First-principles data

compound, space group, case, method, result
Sc3GaN, No. 221, -, r2SCAN with the coupling to phonons, "Sommerfeld coefficient γ (r2SCAN, SOC-corrected where applicable) 6.10 mJ/(mol K²)"
Nb4CoSi, No. 124, spin-orbit: if heavy, r2SCAN with the coupling to phonons, "Sommerfeld coefficient γ (r2SCAN, SOC-corrected where applicable) 23.06 mJ/(mol K²)"
TiV2C3, No. 164, spin-orbit: if heavy, r2SCAN with the coupling to phonons, "Sommerfeld coefficient γ (r2SCAN, SOC-corrected where applicable) 11.02 mJ/(mol K²)"
Ba5O4, No. 71, spin-orbit: if heavy, r2SCAN with the coupling to phonons, "Sommerfeld coefficient γ (r2SCAN, SOC-corrected where applicable) 9.95 mJ/(mol K²)"
Sc2ZrC4, No. 123, spin-orbit: if heavy, r2SCAN with the coupling to phonons, "Sommerfeld coefficient γ (r2SCAN, SOC-corrected where applicable) 7.47 mJ/(mol K²)"
Ca4ZnSi7, No. 187, spin-orbit: if heavy, r2SCAN with the coupling to phonons, "Sommerfeld coefficient γ (r2SCAN, SOC-corrected where applicable) 26.80 mJ/(mol K²)"
Zr3O2, No. 167, -, r2SCAN with the coupling to phonons, "Sommerfeld coefficient γ (r2SCAN, SOC-corrected where applicable) 2.16 mJ/(mol K²)"
Zr5Zn2, No. 139, spin-orbit: if heavy, r2SCAN with the coupling to phonons, "Sommerfeld coefficient γ (r2SCAN, SOC-corrected where applicable) 30.11 mJ/(mol K²)"
ScMo2C2H, No. 44, spin-orbit: if heavy, r2SCAN with the coupling to phonons, "Sommerfeld coefficient γ (r2SCAN, SOC-corrected where applicable) 12.44 mJ/(mol K²)"
Ti8N7, No. 225, spin-orbit: if heavy, r2SCAN with the coupling to phonons, "Sommerfeld coefficient γ (r2SCAN, SOC-corrected where applicable) 49.13 mJ/(mol K²)"
Mg3B5C, No. 155, -, r2SCAN with the coupling to phonons, "Sommerfeld coefficient γ (r2SCAN, SOC-corrected where applicable) 2.38 mJ/(mol K²)"
HfAl4C4, P-3m1, -, "Eliashberg theory (on r2SCAN's linear response, with PBEsol's spin-orbit correction)", "Sommerfeld coefficient γ (r2SCAN, SOC-corrected where applicable) 2.32 mJ/(mol K²); anisotropic Eliashberg Tc with the r2SCAN functional (incl. SOC correction, if any) 0.1 K; EPC constant λ 0.26; r2SCAN superconducting transition temperature from isotropic Eliashberg theory including any spin-orbit correction 0.0 K; λ⟨ω²⟩ (r2SCAN, with any SOC correction) 585 meV²; electron-phonon-coupling-weighted log-average phonon energy 33.3 meV"
ScAl2C2, No. 164, spin-orbit: if heavy, r2SCAN with the coupling to phonons, "Sommerfeld coefficient γ (r2SCAN, SOC-corrected where applicable) 3.44 mJ/(mol K²)"
YZrN2, No. 166, spin-orbit: if heavy, r2SCAN with the coupling to phonons, "Sommerfeld coefficient γ (r2SCAN, SOC-corrected where applicable) 3.20 mJ/(mol K²)"
NbAlB4, No. 191, spin-orbit: if heavy, r2SCAN with the coupling to phonons, "Sommerfeld coefficient γ (r2SCAN, SOC-corrected where applicable) 1.94 mJ/(mol K²)"
ZrAs, Fm-3m, spin-orbit: if heavy, r2SCAN with the coupling to phonons, "Sommerfeld coefficient γ (r2SCAN, SOC-corrected where applicable) 4.57 mJ/(mol K²)"